AsB2Sb (space group P3m1) / PBE / computed band gap Eg: 0.6 eV
AgCdMg2 (space group Fm-3m), under an applied pressure of 8 GPa / revPBE+D3(BJ) / near-Fermi-level density of states (DOS, window half-width ≈ 0.2 eV): 0.239 states/eV per atom / average vF: 13.27 10⁵ m/s